First-principles data

With r2SCAN meta-GGA, we obtain for a C dangling bond (backed by three Si, a C adatom over a second-layer C) with added F near the interface of nitrided SiO2 on the polar faces of 4H-SiC (0.4 Å into the amorphous SiO2 from interface 1, the Si face, (0001), of 4H-SiC against nitrided SiO2) (remark: one site in one model; the site was built around H, so may be tight; a lower structure may be missing; not checked against measurements) a binding energy (positive if bound) relative to interstitial F 7.3 Å into the 4H-SiC (Fermi level at the VBM of 4H-SiC) of 2.96 eV, a binding energy (positive if bound) relative to interstitial F 7.3 Å into the 4H-SiC (Fermi level at mid-gap of 4H-SiC) of 4.21 eV and a binding energy (positive if bound) relative to interstitial F 7.3 Å into the 4H-SiC (Fermi level at the CBM of 4H-SiC) of 3.67 eV.